DFT results

low-cristobalite GaPO4; r2SCAN; nearest-neighbour bond length d(P–O): 1.53 angstrom; nearest-neighbour bond length d(Ga–O): 1.82 angstrom
barium selenide BaSe2 (C2/c); r2SCAN+rVV10; shortest Se–Se distance: 2.42 angstrom; nearest-neighbour bond length d(Ba–Se): 3.26 angstrom
scandium rhodium carbide Sc3RhC4 (C2/m); r2SCAN; shortest C–C distance: 1.43 angstrom; nearest-neighbour bond length d(Rh–C): 2.19 angstrom; nearest-neighbour bond length d(Sc–C): 2.34 angstrom
Co1 Na5 O2 S1 (P4/mmm); r2SCAN; nearest-neighbour bond length d(Co–O): 1.74 angstrom; nearest-neighbour bond length d(Na–O): 2.24 angstrom; nearest-neighbour bond length d(Na–S): 3.02 angstrom
calcium scandium oxide CaSc2O4 (Cmcm); r2SCAN; nearest-neighbour bond length d(Sc–O): 2.03 angstrom; nearest-neighbour bond length d(Ca–O): 2.28 angstrom
Cr1 O6 Te1 Tm1 (P-31c); r2SCAN+U; nearest-neighbour bond length d(Te–O): 1.93 angstrom; nearest-neighbour bond length d(Cr–O): 1.99 angstrom; nearest-neighbour bond length d(Tm–O): 2.25 angstrom
zircon-type EuAsO4; r2SCAN; nearest-neighbour bond length d(As–O): 1.69 angstrom; nearest-neighbour bond length d(Eu–O): 2.36 angstrom
YOF (Fddd); r2SCAN; nearest-neighbour bond length d(Y–F): 2.23 angstrom; nearest-neighbour bond length d(Y–O): 2.26 angstrom
fresnoite-type Ba2TiGe2O8 (P4bm); r2SCAN; nearest-neighbour bond length d(Ti–O): 1.69 angstrom; nearest-neighbour bond length d(Ge–O): 1.71 angstrom; nearest-neighbour bond length d(Ba–O): 2.72 angstrom
magnesium gallium aluminum oxide MgGaAlO4 (P4122); r2SCAN; nearest-neighbour bond length d(Ga–O): 1.86 angstrom; nearest-neighbour bond length d(Al–O): 1.89 angstrom; nearest-neighbour bond length d(Mg–O): 2.03 angstrom
As2 Cl1 Nd5 O10 (C2/m); r2SCAN; nearest-neighbour bond length d(As–O): 1.76 angstrom; nearest-neighbour bond length d(Nd–O): 2.30 angstrom; nearest-neighbour bond length d(O–Cl): 3.26 angstrom
KCr(SO4)2 (P-3); r2SCAN+U; nearest-neighbour bond length d(S–O): 1.45 angstrom; nearest-neighbour bond length d(Cr–O): 1.97 angstrom; nearest-neighbour bond length d(K–O): 2.89 angstrom
barium magnesium phosphide Ba2Mg2P3 (C2/m); r2SCAN+rVV10; shortest P–P distance: 2.27 angstrom; nearest-neighbour bond length d(Mg–P): 2.53 angstrom; nearest-neighbour bond length d(Ba–P): 3.22 angstrom
Cr1 Ge1 O6 Sb1 (P42nm); r2SCAN+U; nearest-neighbour bond length d(Ge–O): 1.89 angstrom; nearest-neighbour bond length d(Cr–O): 1.97 angstrom; nearest-neighbour bond length d(Sb–O): 1.98 angstrom
CrSbO5 (C2/c); r2SCAN+U; nearest-neighbour bond length d(Cr–O): 1.69 angstrom; nearest-neighbour bond length d(Sb–O): 1.93 angstrom
sodium copper niobium sulfide NaCu2NbS4 (Ama2); r2SCAN; nearest-neighbour bond length d(Nb–S): 2.27 angstrom; nearest-neighbour bond length d(Cu–S): 2.30 angstrom; nearest-neighbour bond length d(Na–S): 2.82 angstrom